Calculated properties

Formula, Space group, Functional, Result
Li2BiSbS4, No. 10, r2SCAN meta-GGA, volume 21.0 Å³ per atom
Fe2Ni, No. 12, HSE12s, magnetic moment 2.62 μB per atom